Computed values

formula, space group, functional, result
SrSc2B2O7, R32, r2SCAN, volume per atom 16.6 A^3/atom
CrNiSe₂, "P3̄m1, #164", r2SCAN, calculated energy gap 0.00 eV